Calculated properties

Q³ α-cristobalite SiO₂(101) surface (4.9 SiOH nm⁻²), band of the O-H stretch of weakly hydrogen-bonded OH bonded to Si (the 2nd highest in wavenumber of 3 such; 2 modes per cell) at the reacting site after the step O-H* + HfCp2Cl2 → O-Hf(C5H5)2Cl* + HCl, 1.6 nm² cell
functional: r2SCAN+rVV10
remark: the product may have lower forms
mean bond length ⟨r⟩ of the stretching bonds: 0.966 Å
Cartesian spring constant between the bonded atoms along the internuclear axis: 48.1 eV/Å²
H···O hydrogen bond distance: 2.39 Å

Cu(111) (clean), band of the C-C stretch of CH bonded to two C and Cu (mixed with the C-C stretch of CH bonded to two C; the lower in wavenumber of 2 such; one mode per cell) at the reacting site after the step RuCp2 → Ru(C5H5)* + C5H5*, 0.9 nm² cell
functional: DFT-PBEsol
remark: the product may have lower forms
mean bond length ⟨r⟩ of the stretching bonds: 1.433 Å

hydroxylated (-111) surface of monoclinic HfO₂ with 2.3 terminal OH/nm² and 2.3 bridging OH/nm², band of the O-H stretch of hydrogen-bonded OH bonded to two Hf (one mode per cell) at the reacting site before the step O-H* + O-Hf(OH)3* → (O)2Hf(OH)2* + H2O (earlier: HfCl4 binds at O-H and loses Cl as HCl, then H2O replaces the grafted group's Cl with OH, releasing HCl (three times)), 1.3 nm² cell
functional: rev-vdW-DF2
mean bond length ⟨r⟩ of the stretching bonds: 1.016 Å

Si(100)-(2×1):H with one H bonded to each Si of every dimer, band of the C-H stretch of CH bonded to two C (4 modes per cell) at the reacting site after the step Si-H* + CoCp2 → Si-C5H5* + CoH(C5H5), 1.2 nm² cell
functional: rev-vdW-DF2
remark: the product may have lower forms
mean bond length ⟨r⟩ of the stretching bonds: 1.091 Å

bare (001) surface of monoclinic WO₃, band of the W-O stretch of O bonded to Hf and W (one mode per cell) at the reacting site after the step HfCl4 → HfCl3* + Cl*, 1.1 nm² cell
functional: DFT-PBEsol
remark: the product may have lower forms
mean bond length ⟨r⟩ of the stretching bonds: 1.813 Å

bare Ir(111), band of the C-C stretch of CH bonded to two C and Ir (mixed with the bend of CH bonded to two C and Ir; the highest in wavenumber of 3 such; one mode per cell) at the reacting site after the step RuCp2 → Ru(C5H5)* + C5H5*, 1.0 nm² cell
functional: DFT-PBEsol
remark: the product may have lower forms
mean bond length ⟨r⟩ of the stretching bonds: 1.462 Å

amorphous InGaZnO4 with 6.9 OH per nm², band of the antisymmetric W-F stretch of F bonded to W (the higher in wavenumber of 2 such; 2 modes per cell) at the reacting site after the step O-WF5* + H2O → O-WF4(OH)* + HF (earlier: WF6 binds at O-H and loses F as HF), 1.2 nm² cell
functional: DFT-PBEsol
remark: one small patch, and a learned potential made the glass; the product may have lower forms
mean bond length ⟨r⟩ of the stretching bonds: 1.916 Å

hydroxylated α-Al₂O₃(0001) with a bridging OH density of 15.3 nm⁻², band of the C-C stretch of CH3 bonded to C (mixed with the rock of CH3 bonded to C; one mode per cell) at the reacting site after the step O-H* + Ru(EtCp)2 → O-Ru(EtCp)* + EtCpH, 1.4 nm² cell
functional: DFT-PBEsol
remark: the product may have lower forms
mean bond length ⟨r⟩ of the stretching bonds: 1.521 Å

Mo(110) (clean), band of the symmetric Mo-Si stretch of SiH bonded to four Mo (one mode per cell) at the reacting site after the step SiH2Cl* → SiH2* + Cl* (earlier: SiH2Cl2 dissociates at its bond to Cl), 1.1 nm² cell
functional: DFT-PBEsol
remark: the product may have lower forms
mean bond length ⟨r⟩ of the stretching bonds: 2.595 Å

β-Si₃N₄(0001) with 6.0 NH₂/nm² and 6.0 NH/nm², band of the antisymmetric Hf-N stretch of NH2 bonded to Hf (2 modes per cell) at the reacting site before the step N-H* + N-Hf(NH2)3* → (N)2Hf(NH2)2* + NH3 (earlier: HfCl4 binds at N-H and loses Cl as HCl, then NH3 replaces the grafted group's Cl with NH2, releasing HCl (three times)), 1.5 nm² cell
functional: rev-vdW-DF2
mean bond length ⟨r⟩ of the stretching bonds: 2.111 Å

bare Ru(0001), band of the antisymmetric Ti-Cl stretch of Cl bonded to Ru and Ti (one mode per cell) at the reacting site before the step TiCl3* → TiCl2* + Cl* (earlier: TiCl4 dissociates at its bond to Cl), 1.0 nm² cell
functional: r2SCAN+rVV10
mean bond length ⟨r⟩ of the stretching bonds: 2.322 Å
Cartesian spring constant between the bonded atoms along the internuclear axis: 7.3 eV/Å²

clean p(2×2)-reconstructed Ge(100) surface with asymmetric dimers, band of the C-H stretch of CH3 bonded to N (the 2nd highest in wavenumber of 3 such; 2 modes per cell) at the reacting site after the step Hf(NMe2)4 → Hf(NMe2)3* + NMe2*, 1.3 nm² cell
functional: DFT-PBEsol
remark: another conformer than in r2SCAN+rVV10; the product may have lower forms
mean bond length ⟨r⟩ of the stretching bonds: 1.117 Å

AlN(10-10), with one F on each top Al and one H on each top N, band of the antisymmetric Al-N stretch of NH bonded to three Al (7 modes per cell), 0.9 nm² cell
functional: r2SCAN+rVV10
mean bond length ⟨r⟩ of the stretching bonds: 1.887 Å
Cartesian spring constant between the bonded atoms along the internuclear axis: 9.6 eV/Å²